DFT results

| crystal | space group | theory | volume [Å³ per atom] |
|---|---|---|---|
| SrLa | P-6m2, No. 187 | DFT-PBE | 43.5 |
| Al3Ga3AsP5 | Cm, No. 8 | DFT-PBEsol | 20.7 |
| NbOI2 | C2, No. 5 | PBE+D3(BJ) | 26.7 |
| YSc2InN4 | I-4m2 | PET-MAD-S 1.6+D3(BJ) (machine-learned potential) | 12.4 |
| Al2Ga4P3As3 | P1, No. 1 | GFN1-xTB (tight binding) | 22.6 |
| Sn3Ge2Pb | Imm2, No. 44 | DFT-PBEsol | 31.4 |
| Fe2TaVO8 | Amm2, No. 38 | DFT-PBE | 12.9 |
| zinc-blende GaSb | F-43m | PBE+D3 | 29.9 |
| ordered Si0.5Ge0.5C | P-4m2, No. 115 | DFT (LDA) | 10.9 |
| ordered Hf0.25Zr0.75O2 | P1, No. 1 | MACE-MPA-0+D3(BJ) (machine-learned potential) | 11.5 |
| ordered Zr0.5Ti0.5Te2 | P2/m, No. 10 | DFT (LDA) | 26.7 |
| HfZrTiN3 | Imm2 | PET-MAD-S 1.6 (machine-learned potential) | 11.2 |